When the band of the antisymmetric Sn-Cl stretch of Cl bonded to Sn (2 modes per cell) at the reacting site after the step SnCl4(g) → SnCl3* + Cl* (at two bonded surface atoms (bare Si and bare Si)) on otherwise H-covered Si(110) (1.3 nm² cell) is calculated with PBEsol (remark: not checked against measurements; the product may have lower forms), the surface-normal component of the infrared intensity per cell is 4.8 km/mol.

We ran rev-vdW-DF2 on the band of the bend of OH bonded to Ga and In (mixed with the bend of OH bonded to two Zn; the 3rd highest in wavenumber of 4 such; one mode per cell) at the reacting site before the step O-H* + WF6 → O-WF5* + HF on a-InGaZnO4 surface at a coverage of 6.9 OH/nm² (1.2 nm² cell) (remark: such values missed their lab check in r2SCAN+rVV10; one small patch, and a learned potential made the glass) and found that its harmonic normal-mode frequency is 797 cm⁻¹.

When Ti(OiPr)4 adsorbed on bare TiN(111), ending in Ti (coverage 0.68 per nm², intact) is calculated with r2SCAN+rVV10 (remark: may include a change of the slab's magnetic state; the slab's magnetism is unchecked; the slab's magnetism is probably much exaggerated; at best metastable, as a reacted form is lower in r2SCAN+rVV10), the adsorbate net charge from Bader analysis is -1.87 e, the Δφ upon adsorption is -1.79 eV and the absolute value of the Hirshfeld magnetic moment on the adsorbate is 0.10 μ_B.

We ran HSE06 on the Fe_Ga–Li_i pair in wurtzite GaN (P6_3mc) (charge 0, spin 2, about Cs symmetry, nucleus: Fe with 4 N at 1.97 to 2.15 Å and 1 Li at 2.33 Å, part of the defect and with the most spin) (remark: transition-metal guests' couplings missed their lab check; the orbital term is left out, and may be large) and found that its ⁵⁷Fe isotropic HFC constant is -11.6 MHz and its anisotropic ⁵⁷Fe hyperfine coupling constant b (A∥ = a + 2b) is 5.78 MHz.

We ran HISS + transition-state theory with a kT/h prefactor on a Si₂Ge-back-bonded Ge dangling bond near the interface of SiO2 with strain-free Si0.5Ge0.5(001) (0.9 Å into the Si0.5Ge0.5 from interface 1, total charge 0, reaction: Ge-H → H in one of that atom's back bonds) (remark: one path at one site in one model; the same calculation in HSE06 missed its lab check) and found that its decadic logarithm of the forward rate constant in 1/s, corrected for zero-point energy, at 125 °C is -9.5 and its decadic logarithm of the forward rate constant in 1/s, corrected for zero-point energy, at 400 °C is -0.1.

When the Sr_Hf–V_O pair in baddeleyite-type HfO2 (charge +1, spin 1/2, on the O site with 3 Hf at a mean 2.08 Å, about C1 symmetry, nucleus: Hf with 7 O at 2.02 to 2.26 Å, 4.19 Å from the atom with the most spin) is calculated with DD-PBE0 on HSE06 geometries (remark: this charge is never the stable one; the isotropic part lacks core polarization), the ¹⁷⁷Hf isotropic hyperfine parameter a_iso is 1.98 MHz and the axial part (A∥ − A_iso)/2 of the ¹⁷⁷Hf hyperfine tensor is 1.17 MHz.

We ran harmonic transition-state theory on rev-vdW-DF2 on the reaction Co(acac)3* → Co(CH3C(O)CHC(CH2)O)(acac)2* + H* on Co/Si-terminated CoSi(100) precovered with 1.9 N(CH3)2 per nm² (1.56 nm² cell, acac: acetylacetonate) (remark: this method missed its lab check on clean surfaces' barriers; may be too fast, as any rise to the separated fragments isn't counted) and found that its log10 of the forward rate constant in s⁻¹ at 200 °C is 8.9, its log10 of the forward rate constant in s⁻¹ at 300 °C is 9.7 and its log10 of the forward rate constant in s⁻¹ at 400 °C is 10.2.

We ran r2SCAN ΔSCF on r2SCAN+rVV10 geometries on a surface O atom (bonded to Si; accepting an H bond from N, accepting an H bond from O; 0.4 Å below the adsorbate-free surface's top heavy atom) beside reacted SiMe3(NMe2) (turned into C5H16NSi (with H from the slab, with no bond to the surface)) on α-quartz SiO2(10-10) (vicinal silanol density 7.6 nm⁻²) (coverage 0.76 per nm²) (remark: its lab check passed, but had no case like this; other products may be lower) and found that its O 1s binding energy (referenced to the vacuum level of the adsorbate-free surface, calibrated to one measured line) is 536.11 eV, its O 1s binding energy shift relative to the substrate peak is -2.01 eV, its initial-state contribution to the substrate-referenced oxygen 1s binding-energy shift is -1.53 eV and its relaxation contribution to the O 1s chemical shift with respect to the substrate peak is -0.48 eV.